| Compound | Space group | Functional | Calculated least direct gap with spin-orbit coupling [eV] |
|---|---|---|---|
| C9H9CuIN3 | P-1 | r2SCAN+rVV10 | 1.46 |
| CaBi3O(PO4)3 | No. 11 | r²SCAN | 2.17 |
| Li2MgHgI6 | No. 146 | r2SCAN+rVV10 | 1.87 |
| KCuRe2O8 | No. 147 | r²SCAN | 1.49 |
| Ba2CaWN4 | No. 59 | r²SCAN | 1.90 |
| BaLa2Te4 | No. 63 | r2SCAN+rVV10 | 1.19 |
| LiGaSnO4 | No. 74 | r²SCAN | 3.49 |